CF₂ adsorbed at the a-SiO₂ surface with an F density of 4.1 per nm², coverage 0.69 per nm², reacted: its C on 1 O and 1 Si, inserted into a surface bond, and in the surface 1 Si-O bond opened by ωB97M-V//r2SCAN+rVV10 (remark: not checked against measurements; one small patch, and a learned potential made the glass; the surface is metastable, as it has a lower form; other products may be lower) → reactive chemisorption energy, gas-phase reference (negative = exothermic) -1.49 eV